Calculated properties

Calculations on Fe2Be (Cmcm) with DFT (PBEsol) yield a highest magnetic moment on any atom of 2.01 μ_B, a net magnetization of 1.53 T, an absolute value of the spin polarization at E$_{F}$ of 6 % and a FM stabilisation energy against the most favourable competing order of 12 meV per magnetic atom.
Calculations on rock-salt calcium selenide with DFT (r2SCAN) yield a net magnetic moment μ of 0.00 μB per atom.
Calculations on Li5Mg3GeN5 (P1) with hybrid DFT (HSE06) yield a computed electronic band gap of 3.52 eV.
With DFT (r2SCAN), we obtain for Mg$_{4}$Mn$_{3}$Ga$_{3}$ (Pmma) a theoretical density of 4.44 g/cm^3, an energy relative to the most stable decomposition products of -9 meV atom⁻¹, a cohesive energy of 2.68 eV atom⁻¹ and a DOS(E$_{F}$) of 0.36 per eV per atom.